Calculations on interstitial Cl diffusion in Ru2Al3 (I4/mmm) (along [001], the slowest diffusion direction) with RPBE + harmonic transition-state theory on rescaled r²SCAN geometries and vibrations (remark: not checked against measurements; most of the impurity would be trapped at vacancies, so a measured diffusivity would be lower; reaching this path from the most stable site may cost more) yield a log₁₀ D (D in m²/s) at 100 °C of -39.0, a log₁₀ D (D in m²/s) at 400 °C of -24.1, a log₁₀ D (D in m²/s) at 800 °C of -17.3, a diffusion activation energy Q (from the slope of the Arrhenius plot at 400 °C) of 2.46 eV and a log10 of the diffusion pre-exponential factor D0 (m²/s) at 400 °C of -5.7. With optB88-vdW//rev-vdW-DF2, we obtain for the reaction 3 IrCp(CO)2(g) + 5/3 Si3H8(g) → Ir3Si5(s) + 3 CpH(g) + 6 CO(g) + 31/6 H2(g) (remark: this method missed its lab check, putting depositions too far uphill) a reaction energy without zero-point or thermal corrections of -2.16 eV, a reaction free energy ΔG(T = 200 °C, pi = 1 bar for each gas) of -7.86 eV, a reaction free energy ΔG(T = 300 °C, pi = 1 bar for each gas) of -8.96 eV and a reaction free energy ΔG(T = 400 °C, pi = 1 bar for each gas) of -10.05 eV. With r²SCAN+rVV10//rev-vdW-DF2, we obtain for the reaction SiH2F* → SiHF* + H* on Mo(110) (remark: the same calculation in rev-vdW-DF2 missed its lab check) an energy barrier for the surface reaction from the adsorbed initial state of 0.14 eV. With DFT (LDA), we obtain for Sn-substituted rutile TiO2 (1 Sn_Ti per 8-f.u. cell) ((101) film commensurately strained to IrO2, P-1 symmetry, axes in the ideal rutile setting, single-domain response at constant strain and 0 K) (remark: the same calculation in r2SCAN+rVV10 missed its lab check; for one orientation of the dopants; undoped rutile TiO2 comes out much too soft) an out-of-plane dielectric constant between fields of ±1 MV/cm of 175, a P_ind normal to the film (E = 1 MV/cm) of 15.39 μC/cm2 and a stored energy density U (E = 1 MV/cm, out of plane) of 6.65 J/cm³. With HSE06 on r²SCAN+rVV10 geometries, we obtain for oxygen-deficient antipolar Pbca ZrO2 with cation fractions of 6.25% Y and 3.12% Ge compensated by vacancies at 1.56% of the oxygen positions (stress-free, Zr29Y2GeO63 SQS supercell, one configuration) (remark: not checked against measurements) an energy relative to the polar orthorhombic Pca2_1 phase of 1.8 meV per formula unit. With rev-vdW-DF2, we obtain for Pt(CH2CHCH2)(CH2CCH2) adsorbed on the Pt (111) facet a Bader charge on the adsorbate (net) of 0.19 e, an adsorbate-induced work function change, one adsorbate per 1.29 nm² of -1.22 eV and a maximum harmonic vibrational wavenumber of the adsorbate of 3088 cm^-1. With B2GP-PLYP-D3(BJ)//ωB97X-D3(BJ), we obtain for the dipolar dissociation (DD) channel e⁻ + GaCl3(AsH3) → Cl⁻ + [GaCl2(AsH3)]⁺ + e⁻ (gas phase) (remark: not checked against measurements) a thermodynamic threshold (T = 0 K) of 7.52 eV. Calculations on wurtzite AlN with 33.3% La on the cation sublattice ((0001) monodomain film, in-plane biaxial strain +1%, a single quasi-random Al32La16N48 configuration) with r²SCAN+rVV10 (remark: not checked against measurements) yield a piezoelectric modulus e33 of 1.25 C m⁻², a piezoelectric modulus e31 of -0.77 C m⁻², a piezoelectric modulus e15 of -0.74 C m⁻² and a piezoelectric modulus e31,f of a laterally clamped film of -1.31 C m⁻². With BEEF-vdW on rev-vdW-DF2 geometries, we obtain for an ordered monolayer of the alkyne C20H38 (R-C≡CH → RCC* + ½ H2, R = octadecyl) on bare W(110) surface (remark: this kind of calculation missed its lab check) a most stable coverage by energy per molecule (among 3.54, 4.04 and 4.72) of 3.54 molecules/nm². With DFT-PBEsol, we obtain for an isolated Cu adatom on Cu(111) with 0.25 ML of Cr substituted into the surface layer (remark: the same calculation in r2SCAN+rVV10 missed its lab check on metal adatoms; the added element's arrangement is assumed) a ΔE_ads from the free atom (negative = exothermic) of -3.246 eV. Calculations on the gas-phase dissociative ionization e⁻ + InH(NEtMe) → InH + NEtMe⁺ (rearranged) + 2 e⁻ with PBE0-D3(BJ)//ωB97X-D3(BJ) (remark: not checked against measurements) yield a thermodynamic threshold (T = 0 K) of 6.33 eV. With r²SCAN+rVV10, we obtain for the initially bare bixbyite In2O3(111) surface at an adsorbed HBr coverage of 6.8 nm⁻² (simulation cell with a 1.78 nm² cross-section parallel to the surface) (remark: a rebuilt layer, which a real surface needn't reach) a q_O from Bader analysis before modification, averaged over surface O that will bond to 1 added H of -1.26 e, a final-state mean Bader charge of surface oxygen bonded to 1 added H of -1.28 e, a mean interatomic distance, prior to modification, along the O–In back bonds that stay intact, for surface O binding 1 added H of 2.148 Å and a mean bond distance from surface O carrying 1 added H to its back-bonded In neighbors, intact bonds, after modification of 2.214 Å.